Simulation summary

| Crystal | System | Method | Remark | Shortest bond between an Rh atom of the adsorbate and an Rh atom of the surface [Å] |
|---|---|---|---|---|
| Rh adatom on O-precovered Rh(111) (7.9 O/nm²) | surface cell area 1.01 nm² | rev-vdW-DF2 | the layer rearranges into a higher form than its reference, and a lower one may exist; the search may have missed a lower arrangement of the layer | 2.41 |